r2SCAN on r2SCAN+rVV10 geometries predicts that a free-standing (101) film of 6 cation layers cut from anatase (I41/amd) TiO2 (2×1 cell, bare, doped with 1 Zr for Ti per 39 Å² cell, dopants in the second cation layer) (remark: the same calculation in r2SCAN+rVV10 missed its lab check) has a segregation energy from the film's middle (negative if favorable) of -0.050 eV per Zr.